Simulation summary

[DFT-LDA] wurtzite AlN co-doped with Mg (16.7% of cation sites) and Ti (16.7% of cation sites), (0001) film at -2% biaxial strain, one quasi-random Al32Mg8Ti8N48 cell (remark: the same calculation in r2SCAN+rVV10 missed its lab check): electromechanical coupling kt² = 6.7 %
[DFT (PBEsol)] wurtzite GaN co-doped with Sr (12.5% of cation sites) and Ge (12.5% of cation sites), stress-free, one quasi-random Ga36Sr6Ge6N48 cell (remark: not checked against measurements; the gap is narrow, which makes responses unsure): electromechanical coupling kt² = 1.6 %
[DFT (PBEsol)] wurtzite ZnO with Ca on 41.7% of the cation sites, stress-free, one quasi-random Zn28Ca20O48 cell (remark: not checked against measurements): electromechanical coupling kt² = 31.5 %
[DFT-LDA] wurtzite Al0.75Sc0.25N with B on 8.33% of the cation sites, (0001) film at -2% biaxial strain, one quasi-random Al32Sc12B4N48 cell (remark: the same calculation in r2SCAN+rVV10 missed its lab check): electromechanical coupling kt² = 11.7 %
[DFT-LDA] wurtzite GaN with 33.3% Lu on the cation sublattice, (0001) film at -2% biaxial strain, one quasi-random Ga32Lu16N48 cell (remark: not checked against measurements): electromechanical coupling kt² = 4.5 %
[r2SCAN meta-GGA] w-AlN with 6.25% Ge and 2.08% compensating vacancies on the cation sublattice, stress-free, one quasi-random Al44Ge3N48 cell (remark: the same calculation in r2SCAN+rVV10 missed its lab check): electromechanical coupling kt² = 6.6 %
[r2SCAN meta-GGA] wurtzite BeO with 16.7% Zn on the cation sublattice, stress-free, one quasi-random Be40Zn8O48 cell (remark: not checked against measurements): electromechanical coupling kt² = 0.6 %
[DFT (PBEsol)] wurtzite Al0.67Sc0.33N with 16.7% Y on the cation sublattice, (0001) film at 0% biaxial strain, one quasi-random Al24Sc16Y8N48 cell (remark: the same calculation in r2SCAN+rVV10 missed its lab check): electromechanical coupling kt² = 31.4 %
[DFT (PBEsol)] wurtzite AlN co-doped with Mg (25% of cation sites) and Ge (25% of cation sites), stress-free, one quasi-random Al24Mg12Ge12N48 cell (remark: the same calculation in r2SCAN+rVV10 missed its lab check): electromechanical coupling kt² = 5.8 %
[r²SCAN+rVV10] wurtzite Al0.75Sc0.25N with Zr on 6.25% of the cation sites and compensating vacancies on 2.08% of the cation sites, (0001) film at -2% biaxial strain, one quasi-random Al32Sc12Zr3N48 cell (remark: this method missed its lab check): electromechanical coupling kt² = 14.4 %
[DFT (PBEsol)] wurtzite GaN with Y on 33.3% of the cation sites, (0001) film at +2% biaxial strain, one quasi-random Ga32Y16N48 cell (remark: not checked against measurements): electromechanical coupling kt² = 14.6 %
[r2SCAN meta-GGA] wurtzite Ga0.75Sc0.25N with 16.7% In on the cation sublattice, stress-free, one quasi-random Ga28Sc12In8N48 cell (remark: not checked against measurements): electromechanical coupling kt² = 6.6 %
[r2SCAN meta-GGA] wurtzite GaN with 41.7% Sc on the cation sublattice, stress-free, one quasi-random Ga28Sc20N48 cell (remark: not checked against measurements): electromechanical coupling kt² = 12.1 %
[DFT-LDA] wurtzite AlN co-doped with Sr (25% of cation sites) and Hf (25% of cation sites), stress-free, one quasi-random Al24Sr12Hf12N48 cell (remark: the same calculation in r2SCAN+rVV10 missed its lab check): electromechanical coupling kt² = 14.5 %
[r²SCAN+rVV10] wurtzite AlN co-doped with Mg (8.33% of cation sites) and Hf (8.33% of cation sites), (0001) film at +1% biaxial strain, one quasi-random Al40Mg4Hf4N48 cell (remark: this method missed its lab check): electromechanical coupling kt² = 14.6 %
[r2SCAN meta-GGA] wurtzite Al0.75Sc0.25N with La on 16.7% of the cation sites, stress-free, one quasi-random Al28Sc12La8N48 cell (remark: the same calculation in r2SCAN+rVV10 missed its lab check): electromechanical coupling kt² = 10.8 %
[HSE06 hybrid DFT] wurtzite GaN co-doped with Zn (12.5% of cation sites) and Mo (4.17% of cation sites), stress-free, one quasi-random Ga40Zn6Mo2N48 cell (remark: not checked against measurements): electromechanical coupling kt² = 1.2 %
[r2SCAN meta-GGA] wurtzite ZnS with 25% Cd on the cation sublattice, stress-free, one quasi-random Zn36Cd12S48 cell (remark: not checked against measurements): electromechanical coupling kt² = 0.6 %
[r2SCAN meta-GGA] wurtzite GaN with 8.33% La on the cation sublattice, stress-free, one quasi-random Ga44La4N48 cell (remark: not checked against measurements): electromechanical coupling kt² = 1.9 %
[HSE06 hybrid DFT] wurtzite AlN with Zn on 8.33% of the cation sites and V on 4.17% of the cation sites, stress-free, one quasi-random Al42Zn4V2N48 cell (remark: the same calculation in r2SCAN+rVV10 missed its lab check): electromechanical coupling kt² = 5.8 %
[DFT-LDA] wurtzite AlN with B on 12.5% of the cation sites and La on 12.5% of the cation sites, stress-free, one quasi-random Al36B6La6N48 cell (remark: the same calculation in r2SCAN+rVV10 missed its lab check): electromechanical coupling kt² = 8.3 %
[r2SCAN meta-GGA] wurtzite AlN with 16.7% B on the cation sublattice, (0001) film at -1% biaxial strain, one quasi-random Al40B8N48 cell (remark: the same calculation in r2SCAN+rVV10 missed its lab check; functionals disagree widely): electromechanical coupling kt² = 0.9 %
[HSE06 hybrid DFT] wurtzite ZnS with 8.33% Mg on the cation sublattice, stress-free, one quasi-random Zn44Mg4S48 cell (remark: not checked against measurements): electromechanical coupling kt² = 0.4 %
[DFT-LDA] Si/C co-substituted wurtzite Al0.67Sc0.33N (2.08% of cation sites Si, 2.08% of anion sites C), stress-free, one quasi-random Al31Sc16SiCN47 cell (remark: the same calculation in r2SCAN+rVV10 missed its lab check): electromechanical coupling kt² = 26.0 %